Ti4N(010) slab [Pmna, orthorhombic] | DFT-r2SCAN (remark: on (010), with the saddle 1.07 eV below the gas) | barrier to splitting gaseous H2O in r2SCAN 0.00 eV
NaOCN [R3m, rhombohedral] | DFT-HSE06 | calculated band gap 6.0 eV
RbAg5Se3 [P4/nbm, tetragonal] | HSE06 with spin-orbit coupling | calculated band gap 0.0 eV
La8Ti7Sb8SiO48 [P312, trigonal] | DFT-HSE06 | formation energy -2.7 eV per atom